First-principles data

- BiPOS2 (P4/nmm): rev-vdW-DF2 (remark: without LO-TO splitting) top zone-centre optical mode 524 cm⁻¹